Simulation summary

| Compound | Space group | System | Functional | Mean atomic volume [Å³ per atom] |
|---|---|---|---|---|
| Ge3Sn4C3 | R3m | at 5 GPa | CHGNet 0.3.0 (machine-learned potential) | 18 |